According to PET-OMat-S (machine-learned potential), ScBi2GaO6 (space group R3, #146) has a bulk modulus of 101 GPa.
According to PET-OMat-S (machine-learned potential), TiNiSi2 (space group P4/mmm, #123) has a bulk modulus of 144 GPa.
According to PET-OMAD-S (machine-learned potential), TaNb4P5 (space group P-6m2, #187) has a bulk modulus of 179 GPa.
According to PET-OMAD-S (machine-learned potential), Sn4Ge9C3 (space group P3m1, #156) has a bulk modulus of 73 GPa.
At the SevenNet-0 (machine-learned potential) level, NaMg4Sc (space group F-43m, #216) shows a bulk modulus of 36 GPa.
At the PBEsol level, CuIn2SbS2 (space group I-4m2, #119) shows a bulk modulus of 59 GPa.
At the PBEsol level, antiperovskite Sc3SnC shows a bulk modulus of 109 GPa.
According to LDA, Zn2SSe (space group P4/mmm, #123) has a bulk modulus of 98 GPa.